According to transition-state theory on r2SCAN+rVV10, an isolated Co atom adsorbed at the B-type ledge of Mg(0001) (triangular microfacet geometry) (remark: this method missed its lab check on barriers; the search for paths was incomplete; the adatom is metastable, as it's lower once it enters or rearranges the surface; a saddle lies slightly off the traced path) has a rate constant k(25 °C) per path for descent of the step by hopping of 400000 s⁻¹, a rate constant k(100 °C) per path for descent of the step by hopping of 9.4e+06 s⁻¹, a rate constant k(250 °C) per path for descent of the step by hopping of 3.4e+08 s⁻¹ and a rate constant k(400 °C) per path for descent of the step by hopping of 2.5e+09 s⁻¹.
According to transition-state theory on RPBE with r2SCAN+rVV10's prefactor, an isolated Fe adatom at the A step of stepped Au(111) (square microfacet) (remark: the same calculation in r2SCAN+rVV10 missed its lab check on barriers; the adatom is metastable, as it's lower once it enters or rearranges the surface) has a rate constant k(25 °C) per path for descent of the step by hopping of 66000 s⁻¹, a rate constant k(100 °C) per path for descent of the step by hopping of 2.3e+06 s⁻¹, a rate constant k(250 °C) per path for descent of the step by hopping of 1.3e+08 s⁻¹ and a rate constant k(400 °C) per path for descent of the step by hopping of 1.3e+09 s⁻¹.